DFT results

formula & space group & functional & remark & E$_{mix}$ (ref. CdSnAsSb and CdPbAsSb, both Cc) [meV/atom] \\
\hline
PbSnCd$_2$As$_2$Sb$_2$ & P1 & r2SCAN+rVV10 & doubtful: it includes the strain energy of another functional's geometry & -0.121 \\